Computed values

With rev-vdW-DF2, we obtain for an ordered monolayer of the alkyne C20H38 (R-C≡CH → RCC* + ½ H2, R = octadecyl) on bare Ir(111) (3.93 molecules per nm², 1 per cell) (remark: this kind of calculation missed its lab check; such tilts were far too large) a chain tilt angle from the surface normal of 47 deg.
With HSE06 on r2SCAN geometries, we obtain for an O atom (bonded to 2 Ga and 1 Zn; 3.35 Å from the defect) at interstitial H (charge -1; as H on metal; nearest metals Ga at 1.6 Å, Ga at 1.8 Å, Zn at 2.8 Å, Ga at 3.1 Å and In at 3.2 Å) in amorphous phase of In-Ga-Zn-O with 1:4:1 cation stoichiometry (remark: such values missed their lab check; a learned potential made the glass; usually not the lowest form at this charge) a C_Q(¹⁷O) of 3.77 MHz.
Calculations on Rh<sub>Zr</sub> in monoclinic ZrO<sub>2</sub> (P2<sub>1</sub>/c, No. 14) (charge 0, spin 1/2, about C1 symmetry, nucleus: O with 1 Rh at 1.90 Å and 2 Zr at 2.10 to 2.19 Å, 1.9 Å from the atom with the most spin) with r2SCAN on HSE06 geometries (remark: in a test radical the isotropic part was over 25% off the all-electron value) yield a ¹⁷O isotropic hyperfine coupling constant of -18.7 MHz and a ¹⁷O dipolar hyperfine coupling T (A∥ = a<sub>iso</sub> + 2T) of -22.8 MHz.
Calculations on a Si atom (in a molecule with no bond to the surface; bonded to O and 3 C) of intact adsorbed SiMe3(OEt) on Si(100)-(2×1):H,OH with one of each on every dimer and all OH along the same edge of the row (coverage 0.85 per nm²) with r2SCAN+rVV10 (remark: the surface is metastable, as it has a lower form) yield a silicon–oxygen bond length of 1.69 Å, a Si-C bond length (min) of 1.85 Å, a longest Si–C bond of 1.86 Å and a vertical position with respect to the top non-H surface atom prior to adsorption of 2.8 Å.
Calculations on the amorphous phase of In-Ga-Zn-O with 4:1:1 cation stoichiometry (defect-free) with r2SCAN ΔSCF (remark: such values missed their lab check; a learned potential made the glass) yield a Δ⟨E<sub>B</sub>(O 1s) − E<sub>B</sub>(Ga 2p)⟩ relative to crystalline β-Ga<sub>2</sub>O<sub>3</sub>, mean of 7 quenched samples of -0.44 eV, a mean O 1s minus Ga 2p BE difference, change relative to crystalline β-Ga<sub>2</sub>O<sub>3</sub> (min over 7 quenched samples) of -0.57 eV, a change in mean BE difference (O 1s minus Ga 2p) relative to crystalline β-Ga<sub>2</sub>O<sub>3</sub>, upper extreme of 7 quenched samples of -0.32 eV, a 1-sigma scatter of the change in the average XPS binding energy difference O 1s − Ga 2p (7 quenched samples) of 0.08 eV, a change in the mean O 1s − In 3d binding-energy difference relative to crystalline In<sub>2</sub>O<sub>3</sub>, mean over 7 quenched samples of 0.00 eV and a Δ(mean ΔBE O 1s − In 3d) vs crystalline In<sub>2</sub>O<sub>3</sub>, lowest among 7 quenched samples of -0.09 eV.
Calculations on adsorbed HCOO on Mo(321) with preadsorbed C<sub>6</sub>H<sub>6</sub> at 1.2 per nm² (1.67 nm² cell) with r2SCAN+rVV10//rev-vdW-DF2 (remark: the same calculation in rev-vdW-DF2 missed its lab check on clean surfaces; the clean surface's cell may differ in width) yield an adsorption energy difference from the bare surface (positive if weaker) of 0.00 eV.
With r2SCAN on r2SCAN+rVV10 geometries, we obtain for the reaction Si-N + HCl → Si-Cl + H-N of one molecule with one Si-N bond in amorphous Si<sub>2</sub>N<sub>2</sub>O network (at one 1.72 Å bond picked as typical, with the attacked Si bonded to 4 N, and the leaving N to 3 Si at angles of 118° and 128° to the bond) (remark: the same calculation in r2SCAN+rVV10 missed its lab check on reaction energies; a learned potential made the glass; other bonds change too; the molecule splits at another bond first; the attacked bond doesn't fully break) a Δ<sub>r</sub>E relative to the infinitely separated molecule and glass, negative if exoergic of 1.75 eV.
With ωB97M-V//ωB97X-D3(BJ), we obtain for the gas-phase oxidative addition CuCp + H2O → CuHCp(OH) (remark: this method missed its lab check on transition metals' reaction enthalpies) an enthalpy change from reactants to products at 298 K of 81.0 kJ/mol, a ΔG<sub>rxn</sub> (100 °C, 1 bar) of 129.1 kJ/mol, a ΔG<sub>rxn</sub> (200 °C, 1 bar) of 142.1 kJ/mol, a ΔG<sub>rxn</sub> (300 °C, 1 bar) of 154.9 kJ/mol and a ΔG<sub>rxn</sub> (400 °C, 1 bar) of 167.6 kJ/mol.
Calculations on the reaction Si-O-H* + SiH3(NiPr2) → Si-O-SiH3* + HNiPr2 (next cycle's ligand exchange; following O-H* + SiCl4 → O-SiCl3* + HCl and then O-SiCl3* + H2O → O-SiCl2(OH)* + HCl and then O-SiCl2(OH)* + H2O → O-SiCl(OH)2* + HCl and then O-SiCl(OH)2* + H2O → O-Si(OH)3* + HCl; the grafted Si is bonded to one O of the surface) on (101) face of α-cristobalite (SiO<sub>2</sub>) bearing 4.9 single silanols (≡Si–OH) per square nanometre (1.63 nm² cell) with r2SCAN+rVV10 (remark: the saddle covers only part of the step; so low a frequency is only rough) yield a transition-state ν<sub>imag</sub> (lower bound) of 52 1/cm.
Calculations on an In atom (bonded to 5 O; 2.62 Å from the defect) at interstitial H (charge +1; as a hydroxyl; nearest metals In at 2.5 Å, In at 2.5 Å, In at 2.6 Å, In at 3.1 Å and Ga at 3.3 Å) in amorphous phase of In-Ga-Zn-O with 3:2:1 cation stoichiometry with r²SCAN (remark: not checked against measurements; a learned potential made the glass; without the cell's charged background, about 0.2 eV higher per unit of positive charge; with the core hole its sign may differ) yield an initial-state In 1s core-level shift (CLS) from the mean In binding energy in the defect-free film of 0.03 eV and a change in the atom's initial-state In 1s binding energy on introducing the defect of 0.27 eV.
With ωB97M-V//ωB97X-D3(BJ), we obtain for the gas-phase ion-pair formation e⁻ + MnCp(CO)(NH3) → MnCp(NH3)⁻ (as loosely held pieces) + CO⁺ + e⁻ (remark: not checked against measurements; a ground state's spin is unsure) a thermochemical threshold E<sub>th</sub>(0 K) of 14.46 eV.
Calculations on the Mn_Co-H_i pair in Co (Fm-3m, No. 225) (108-site supercell, 3.05 Å apart, sharing 3 host neighbours, H beside 6 Co) with r²SCAN (remark: not checked against measurements; r2SCAN overstates cobalt's moment) yield a binding energy (positive for attraction) of 0.010 eV.
Calculations on CH<sub>3</sub>/NiAl(110) (Al/Ni termination, acac precoverage 2.4 × 10¹⁴ cm⁻²) (1.64 nm² cell, acac: acetylacetonate) with RPBE//rev-vdW-DF2 (remark: the same calculation in rev-vdW-DF2 missed its lab check on clean surfaces; the clean surface's cell may differ in width) yield an adsorption energy difference from the bare surface (positive if weaker) of 0.15 eV.
With HSE06 ΔSCF on r2SCAN geometries, we obtain for an In atom (with a share of the trapped electrons; neighbours O at 2.12, 2.28, 2.34, 2.38 and 2.43 Å; nearest metal Zn at 2.77 Å; 2.74 Å from the defect) at interstitial H (charge -1; as a hydroxyl; nearest metals Zn at 2.5 Å, In at 2.5 Å, Zn at 2.5 Å, Zn at 2.6 Å and In at 2.7 Å) in amorphous phase of In-Ga-Zn-O with 2:1:3 cation stoichiometry (remark: not checked against measurements; a learned potential made the glass; it may ionize in a larger cell; metals trap two of the electrons, and in HSE06 such forms are almost never as stable as charge +1; without the cell's charged background, about 0.2 eV higher per unit of positive charge) a XPS chemical shift ΔE<sub>b</sub> of the In 3d level relative to its mean in the defect-free film of -0.99 eV.
With r²SCAN, we obtain for Al on B's site next to Si on B's site in h-BN (P63/mmc) (at the measured lattice, charge +1, atom: N with 1 B at 1.41 Å, 1 Si at 1.63 Å and 1 Al at 1.77 Å, 1.6 Å from the defect) a N Bader charge q (ground state) of -2.28 e and a change in N Bader charge relative to the perfect crystal of -0.06 e.
Calculations on a Ga atom (bonded to 4 O; 3.20 Å from the defect) at an O vacancy (charge +2; the missing O was bonded to 3 Ga; nearest metals Ga at 2.1 Å, Ga at 2.5 Å, Ga at 2.8 Å, Ga at 3.1 Å and Ga at 3.2 Å) in amorphous In-Ga oxide (In:Ga = 1:5) with LAK on r2SCAN geometries (remark: such values missed their lab check; a learned potential made the glass) yield a C_Q(⁷¹Ga) of 20.7 MHz.
With r2SCAN on HSE06 geometries, we obtain for the (N<sub>O</sub> + Zr<sub>Al</sub>) complex in alpha-Al<sub>2</sub>O<sub>3</sub> (charge +1, spin 1/2, about C1 symmetry, nucleus: O with 3 Al at 1.85 to 2.01 Å and 1 Zr at 1.97 Å, 4.07 Å from the atom with the most spin) (remark: in a test radical the isotropic part was over 25% off the all-electron value) a ¹⁷O isotropic hyperfine coupling constant of -5.57 MHz and a ¹⁷O dipolar hyperfine coupling T (A∥ = a<sub>iso</sub> + 2T) of -3.77 MHz.
Calculations on a Si dangling bond (backed by three Si, a centre of the Pb family) near the interface of SiO<sub>2</sub>/Si<sub>0.75</sub>Ge<sub>0.25</sub>(110) strained to Si (0.7 Å into the Si0.75Ge0.25 from interface 2, total charge 0, reaction: Si-H + HF → Si-F + H2) with RPBE + transition-state theory with a kT/h prefactor (remark: one path at one site in one model; an end point may not be fully relaxed; not checked against measurements) yield a log₁₀ of the forward reaction rate (s⁻¹) including zero-point energy at 125 °C of -0.3 and a log₁₀ of the forward reaction rate (s⁻¹) including zero-point energy at 400 °C of 5.3.
With r2SCAN+rVV10, we obtain for one NO molecule in OSG (SiCOH) with one methyl group per Si atom (modeled as Si<sub>22</sub>C<sub>22</sub>O<sub>33</sub>H<sub>66</sub>) (at one cell's lowest site, centred 1.07 Å from the nearest atom of the undisturbed glass, closest contact O to H 2.72 Å) (remark: not checked against measurements; the glass is a bond-switching model; the search can miss sites where the gas takes an electron or reacts) a solution energy (relative to the free gas, negative if bound) of -0.28 eV and a vibrational zero-point contribution to the solution energy E<sub>sol</sub> of 0.03 eV.
With HSE06, we obtain for O-deficient site (V_O) with added H close to the a-HfO<sub>2</sub>/a-InGaZnO<sub>4</sub> interface (0.8 Å into the amorphous InGaZnO4 from interface 1) (remark: one site in one model; the passivant doesn't stay bonded at the defect) a net spin polarization N↑ − N↓ in charge state +3 of 0.00 μ_B, a length of the shortest bond formed by the H atom, with O, charge state +3 of 0.975 Å and an IAO partial charge on H (charge state +3) of 0.37 e.
Calculations on Ta<sub>i</sub> in ordered Ga<sub>0.75</sub>Al<sub>0.25</sub>P (P-43m, No. 215) (an ordered alloy) with DD-RSH-CAM (remark: a lower state may be missing; a charge may not be stable; a further charge may be stable; this method missed its lab check) yield a maximum stable charge state of 4 e.
Calculations on an O atom (bonded to 1 Ga and 2 Zn; 3.38 Å from the defect) at interstitial H (charge -1; as a hydroxyl; nearest metals Zn at 2.2 Å, Zn at 2.4 Å, Ga at 2.5 Å, Ga at 3.0 Å and Ga at 3.0 Å) in amorphous Ga-Zn oxide (Ga:Zn = 1:1) with r²SCAN (remark: not checked against measurements; a learned potential made the glass; metals trap two of the electrons; includes a lasting rearrangement of the glass; without the cell's charged background, about 0.2 eV higher per unit of positive charge; with the core hole its sign may differ) yield an initial-state O 1s core-level shift (CLS) from the mean O binding energy in the defect-free film of 0.00 eV and a change in the atom's initial-state O 1s binding energy on introducing the defect of -0.14 eV.
With HSE06, we obtain for Pt on Hf's site in HfZrO4 (Pc) (polar orthorhombic phase, Hf and Zr in alternate (001) planes, charge -1, spin 1/2, about C1 symmetry, nucleus: Zr with 7 O at 2.03 to 2.28 Å, 3.22 Å from the atom with the most spin) (remark: hardly checked against measurements for such a metal; the isotropic part is numerically unsure by about 3 MHz; the isotropic part lacks core polarization) an a<sub>iso</sub>(⁹¹Zr) of 3.54 MHz.
With r2SCAN+rVV10, we obtain for lanthanum- and hydrogen-doped tetragonal HfO<sub>2</sub> (space group P42/nmc) with La on 6.25% of the cation sites and H on 3.12% of the anion sites (stress-free, one quasi-random Hf30La2O62H2 cell) (remark: the tetragonal cell is distorted, and is tetragonal only on average) an effective coordination of La atoms of 7.8, an average bond distance of La to its bonded neighbors of 2.430 Å, an effective coordination of Hf atoms of 6.7, an average bond distance of Hf to its bonded neighbors of 2.135 Å, an effective coordination of O atoms of 3.3 and an average bond distance of O to its bonded neighbors of 2.146 Å.